amorphous oxide of In and Ga in the atomic ratio 1:1, O atom (neighbours Ga at 1.92 Å (which has 4 O), In at 2.15 Å (5 O), In at 2.25 Å (6 O), In at 2.34 Å (6 O); 3.96 Å from the defect) at an O vacancy (charge +2; the missing O was bonded to 1 In and 2 Ga; nearest metals Ga at 2.1 Å, In at 2.3 Å, Ga at 2.4 Å, Ga at 3.0 Å and In at 3.5 Å) by r2SCAN with a full core hole (remark: such values missed their lab check; a learned potential made the glass) → shift of the onset of the O K-edge absorption (relative to the same atom without the defect) 0.49 eV, shift of the centroid of the O K-edge absorption (relative to the same atom without the defect) -0.25 eV
amorphous InGaZnO4 of low density (5.53 g/cm³), O atom (of a hydroxyl; neighbours Ga at 2.03 Å (which has 5 O), In at 2.08 Å (4 O); H at 0.981 Å; 0.98 Å from the defect) at interstitial H (charge +1; as a hydroxyl; nearest metals Ga at 2.4 Å, In at 2.7 Å, Ga at 2.8 Å, Zn at 2.9 Å and In at 3.5 Å) by r2SCAN with half a core hole (remark: such values missed their lab check; a learned potential made the glass) → shift of the onset of the O K-edge absorption (relative to the same atom without the defect) 1.77 eV, shift of the centroid of the O K-edge absorption (relative to the same atom without the defect) 1.35 eV
amorphous oxide of Ga and Zn in the atomic ratio 2:1, O atom (of a hydroxyl; neighbours Zn at 1.91 Å (which has 4 O), Ga at 2.03 Å (5 O); H at 0.974 Å; 0.97 Å from the defect) at interstitial H (charge +1; as a hydroxyl; nearest metals Zn at 2.4 Å, Zn at 2.5 Å, Ga at 2.6 Å, Zn at 2.7 Å and Ga at 3.0 Å) by r2SCAN with a full core hole (remark: such values missed their lab check; a learned potential made the glass; includes a lasting rearrangement of the glass) → shift of the onset of the O K-edge absorption (relative to the same atom without the defect) 1.30 eV, shift of the centroid of the O K-edge absorption (relative to the same atom without the defect) 0.58 eV
a-InGaZnO (In:Ga:Zn = 1:4:1), O atom (neighbours Ga at 1.86 Å (which has 5 O), Ga at 1.86 Å (3 O); 3.15 Å from the defect) at an O vacancy (charge 0; the missing O was bonded to 3 Ga; nearest metals Ga at 1.5 Å, Ga at 1.7 Å, Ga at 2.5 Å, Ga at 3.3 Å and Ga at 3.5 Å) by LAK with a full core hole on r2SCAN geometries (remark: such values missed their lab check; a learned potential made the glass) → shift of the onset of the O K-edge absorption (relative to the same atom without the defect) -0.44 eV, shift of the centroid of the O K-edge absorption (relative to the same atom without the defect) 0.03 eV